{"formula": "K2NH2(021) slab", "sg": "No. 5", "xc": "r2SCAN+rVV10", "remark": "perhaps lowered by a distortion", "surface formation energy [J m⁻²]": 0.13}